Simulation summary

Calculations on a neutral As atom on Si's site in H-terminated 3C-SiC(001)-(2×1) (1.52 nm² cell) with HSE06-D3(BJ)//r²SCAN+rVV10 (remark: r2SCAN+rVV10 missed its lab check; a carrier lies partly on the slab's underside; its electronic state is in doubt) yield a segregation energy from the ninth to the top atomic layer, negative if favourable of -0.80 eV, a segregation energy from the ninth to the third atomic layer (between the dimer rows), negative if favourable of -0.03 eV, an E_seg(9→3), site below a dimer row, negative = favourable of 0.10 eV and a segregation energy from the 9th atomic layer to the surface layer, with the displaced H of that site given off as ½ H2, negative if favorable of -2.50 eV.
With PBEsol on HSE06 geometries, we obtain for the P-Li pair (PN–LiGa) in wurtzite gallium(III) nitride in P63mc (charge -1, spin 1/2, about C3v symmetry, nucleus: Ga with 4 N at 1.94 to 1.95 Å, 4.72 Å from the atom with the most spin, mean of 6 alike) a ⁶⁹Ga nuclear quadrupole coupling eQV_zz/h of 1.78 MHz and a net unpaired spin inside the atomic Voronoi polyhedron of 0.001 electrons.
With r²SCAN+rVV10, we obtain for a Si atom (bonded to 3 H, and to O of the surface) of intact adsorbed SiH4 on hydroxylated wurtzite ZnO(0001) (5.6 bridging OH/nm²) (coverage 0.92 per nm²) (remark: the slab has an unscreened polarization field; at best metastable, as a reacted form is lower; a bond of the surface opens) a minimum bond distance r_min(Si–H) of 1.49 Å, a maximum bond distance r_max(Si–H) of 1.56 Å, a length of the Si-O bond to the substrate of 1.69 Å and a height h above the top non-H atom of the adsorbate-free slab of 1.2 Å.
Calculations on TiO2 (α-PbO2 prototype, 16 f.u.) with 1 Er-for-Ti and 1 Ta-for-Ti substitutions (lowest arrangement found, stress-free, space group P1) with r²SCAN+rVV10 (remark: not checked against measurements; the α-PbO2-type cell's phonons weren't tested) yield an avg. bond distance for Ti of 1.940 Å, an effective number of nearest neighbors around Ti of 5.5, an avg. bond distance for Ta of 1.979 Å, an effective number of nearest neighbors around Ta of 5.7, an avg. bond distance for Er of 2.177 Å and an effective number of nearest neighbors around Er of 5.8.
Calculations on B on N's site next to Mg on B's site in h-BN in P63/mmc (at the measured lattice, charge +2, spin 1/2, about Cs symmetry, nucleus: B with 3 N at 1.53 to 1.62 Å, part of the defect and with the most spin) with hybrid DFT (HSE06) yield a net unpaired spin inside the atomic Voronoi polyhedron of 0.459 electrons, a Ns↑ − Ns↓ in the atom's PAW sphere of 0.042 electrons and a Np↑ − Np↓ in the atom's PAW sphere of 0.226 electrons.
With DFT (r2SCAN), we obtain for an Ir atom dissolved interstitially in amorphous LaAlO3 (charge +2, mean over cells' lowest sites) (remark: a learned potential made the glass) an Ir Bader charge of 0.83 e and a total magnetic moment of 1 Bohr magnetons.
Calculations on a Ga atom (bonded to 4 O at 1.85 to 1.88 Å) in amorphous indium gallium oxide with an atomic In:Ga ratio of 1:2 (defect-free, quenched sample 5) with HSE06 on r²SCAN geometries (remark: such values missed their lab check; a learned potential made the glass) yield a C_Q(⁷¹Ga) of -12.4 MHz.
Calculations on a Ga atom (bonded to 4 O; 2.48 Å from the defect) at interstitial H (charge -1; as H on metal; nearest metals Zn at 1.6 Å, Zn at 1.7 Å, Ga at 2.5 Å, Zn at 2.5 Å and Ga at 3.0 Å) in amorphous mixed oxide of indium, gallium and zinc in the atomic proportions 2:1:3 with DFT (r2SCAN) (remark: not checked against measurements; a learned potential made the glass; usually not the lowest form at this charge; without the cell's charged background, about 0.2 eV higher per unit of positive charge; with the core hole its sign may differ) yield an initial-state chemical shift of the Ga 1s binding energy from its mean in the defect-free film of -0.43 eV and a Ga 1s binding energy shift without final-state effects, relative to the same atom in the absence of the defect of 0.03 eV.
Calculations on the Ta-N pair (TaZr–NO) in m-zirconium oxide (charge +1, spin 1/2, on the O site with 3 Zr at a mean 2.09 Å, about C1 symmetry, nucleus: N with 1 Ta at 2.03 Å and 2 Zr at 2.18 to 2.25 Å, part of the defect and with the most spin) with PBEsol on HSE06 geometries (remark: this charge is never the stable one) yield an isotropic hyperfine parameter A_iso of ¹⁴N of 14.2 MHz, a dipolar hyperfine coupling T of ¹⁴N (A∥ = A_iso + 2T) of 31.8 MHz, a ¹⁴N nuclear quadrupole coupling constant of 5.71 MHz and a net unpaired spin inside the atomic Voronoi polyhedron of 0.740 electrons.
With RPBE, we obtain for Si diffusion along the coincidence interface of Rh(111) with bcc Ta(110) (matched at 6:5 surface cells, rotated by 19.5°, Ta strained by -0.4% and -2.4%) (remark: the same calculation in r2SCAN missed its lab check; an idealized interface; metastable, as the host can rebuild around the defect; may depend on the cell's width) a migration energy of the Si–vacancy pair on Rh sites along [-101] of 0.87 eV and a migration energy of the Si–vacancy pair on Rh sites along [1-21] of 0.87 eV.
With DD-PBE0 on HSE06 geometries, we obtain for the H-Mg pair (H_i–Mg_Hf) in ferroelectric orthorhombic hafnium dioxide (charge 0, spin 1/2, about C1 symmetry, nucleus: Mg with 7 O at 2.05 to 2.41 Å and 1 H at 2.16 Å, part of the defect, 2.1 Å from the atom with the most spin) (remark: this charge is never the stable one; the electron may be partly the host's own; the isotropic part lacks core polarization) a ²⁵Mg isotropic hyperfine coupling constant of 2.76 MHz and an axial component b of the ²⁵Mg hyperfine tensor (A∥ = A_iso + 2b) of -0.24 MHz.
Calculations on Ca solute in dinickel silicide (Ni2Si) in Pnma (rich limits set by the pure elements or spontaneous vacancies, ignoring other compounds) with optB86b-vdW on r²SCAN geometries (remark: the same calculation in r2SCAN missed its lab check; this route is in doubt) yield an activation energy for Ni-vacancy-mediated diffusion at equilibrium under Ni-rich conditions, referenced to the most stable site of 3.90 eV and an equilibrium Ea for Ni-vacancy-assisted diffusion from the ground-state site, Si-rich of 1.54 eV.
Calculations on W on Ga's site in beta-Ga2O3 in C2/m (charge 0, spin 3/2, on the Ga site with 6 O at a mean 2.00 Å, about Cs symmetry, nucleus: Ga with 4 O at 1.83 to 1.87 Å, 3.33 Å from the atom with the most spin) with DD-PBE0 on HSE06 geometries (remark: rough, as it's sensitive to the k-mesh; the isotropic part lacks core polarization) yield a gallium-69 contact hyperfine constant of 17.2 MHz and a dipolar hyperfine coupling T(⁶⁹Ga) (A∥ = A_iso + 2T) of 0.74 MHz.
With r²SCAN+rVV10, we obtain for a Cl atom (in Cl2Si; bonded to Si; one of 2 alike) of reacted SiCl4 (split into Cl2Si (on N) and 2 × Cl (on Si)) on pristine β-Si3N4(10-10) (coverage 0.76 per nm²) (remark: other products may be lower) a Cl–Si bond length of 2.05 Å and a height h above the top non-H atom of the adsorbate-free slab of 2.3 Å.
Calculations on gaseous B(SH) (name: (sulfanyl)boron) with binary-encounter-Bethe (BEB) theory on G0W0 levels//ωB97X-D3(BJ) (remark: not checked against measurements) yield a kiz (Maxwellian, Te = 2 eV) of 2.7e-16 m³/s, a kiz (Maxwellian, Te = 3 eV) of 1.9e-15 m³/s, a kiz (Maxwellian, Te = 5 eV) of 1.1e-14 m³/s and a kiz (Maxwellian, Te = 10 eV) of 5.1e-14 m³/s.
With HISS, we obtain for C on O's site with added H near the interface of amorphous Al2O3 on amorphous InGaZnO4 (6.9 Å into the amorphous InGaZnO4 from interface 1) (remark: one site in one model; shallow levels aren't counted; the passivant doesn't stay bonded at the defect; includes a wider rearrangement of the stack; its depth differs with its charge) a thermodynamically stable charge state for all Fermi levels in the gap of amorphous InGaZnO4 of 7 e.
With RPBE//r²SCAN+rVV10, we obtain for the reaction 1/2 I2(g) → I(surface) on initially bare Ru(10-10), after adsorbing 13.1 I per nm² (0.92 nm² cell) (remark: r2SCAN+rVV10 missed its lab check; a rebuilt layer, which a real surface needn't reach; its electronic state is in doubt; r2SCAN+rVV10's magnetism here may be an artefact) an integral reaction energy at this coverage, averaged from zero coverage of -0.60 eV and a mean differential reaction energy over the coverage step from 8.7 per nm² to this coverage of 0.63 eV.
Calculations on the aqueous cleavage of the Si-O bond of SiH2(SiH3)-OH (a cluster model of silicon) by acid hydrolysis with H3O⁺ (3 further explicit waters, etchant at 1 mol/L, associative path) with LC-ωPBE-D3(BJ)/SMD//B3LYP-D4 (remark: this method missed its lab check; probably too high, as the hydronium must stay beside the bond) yield a Δ‡G at 25 °C (greatest increase from the reactants or any preceding local minimum) of 50.6 kJ/mol and a log10(k_Eyring/s⁻¹) per bond at 25 °C with 1 mol/L etchant of 3.9.
With all-electron r²SCAN ΔSCF on r²SCAN+rVV10 geometries, we obtain for a C atom (bonded to H and 2 C; C-C 1.35 to 1.46 Å; one of 2 alike) of gaseous cyclopentadiene (CpH) (isolated molecule) a C 1s CLS relative to C coordinated to 4 H in an isolated CH4 molecule of -0.53 eV.
Calculations on a Ga atom (bonded to 4 O; 2.40 Å from the defect) at interstitial H (charge -1; as H on metal; nearest metals Ga at 1.6 Å, Ga at 2.4 Å, Zn at 3.0 Å, Zn at 3.2 Å and Zn at 3.3 Å) in amorphous gallium zinc oxide with an atomic Ga:Zn ratio of 1:2 with DFT (r2SCAN) (remark: not checked against measurements; a learned potential made the glass; usually not the lowest form at this charge; includes a lasting rearrangement of the glass; without the cell's charged background, about 0.2 eV higher per unit of positive charge; with the core hole its sign may differ) yield an initial-state chemical shift of the Ga 1s binding energy from its mean in the defect-free film of 0.19 eV and a Ga 1s binding energy shift without final-state effects, relative to the same atom in the absence of the defect of 0.03 eV.
Calculations on a Si vacancy defect near the (111) Si/SiO2 interface (4.9 Å into the Si from interface 1, at a site bonded to 4 Si) with hybrid DFT (HSE06) (remark: one site in one model; one charge is only metastable; a nearby site is lower; a lower state of another sort isn't counted; this method missed its lab check) yield a vertical (Franck–Condon) transition level from charge state +2 to +1, above EV of Si of -0.08 eV, a lattice relaxation energy following the vertical +2 → +1 transition of 0.18 eV and a mass-weighted displacement ΔQ between charge states +2 and +1 of 2.7 amu^½ Å.
Calculations on N on O's site next to N on O's site in α-quartz GeO2 in P3121 (charge -1, spin 1/2, about C1 symmetry, nucleus: O with 2 Ge at 1.74 to 1.76 Å, 2.88 Å from the atom with the most spin) with r²SCAN on HSE06 geometries (remark: this charge is never the stable one) yield a ¹⁷O nuclear quadrupole coupling e²Qq/h of -7.16 MHz and a net unpaired spin inside the atomic Voronoi polyhedron of 0.005 electrons.
Calculations on Br on C's site in 3C-SiC in F-43m (charge +1, no free-carrier scattering) with r²SCAN + T-matrix and Boltzmann transport (remark: this method missed its lab check on dopants that give free carriers; the defect's scattering is probably a little low; may not be converged in the phonon mesh) yield a defect concentration for a 10% reduction in lattice thermal conductivity at 300 K of 1.9e+18 cm^-3 and a defect concentration for a 50% reduction in lattice thermal conductivity at 300 K of 5.1e+19 cm^-3.
Calculations on 2H-MoSe2 (space group P63/mmc) doped with 2.0×10²¹ cm⁻³ chlorine occupying 6.25% of the selenium sites (bulk layered crystal, periodic array of neutral dopants, at the undoped r2SCAN+rVV10 lattice, site symmetry 3m, no spin-orbit coupling) with r²SCAN on r²SCAN+rVV10 geometries (remark: the same calculation in HSE06 missed its lab check; another form is close in energy, and other methods may prefer it; the sampled k-points may miss some valleys) yield an optical effective mass for the same electron doping modelled by a uniform neutralising background instead of dopants of 0.773 m₀ and an unscreened Drude plasma energy with the dopants replaced by jellium at the same free-electron density of 1.90 eV.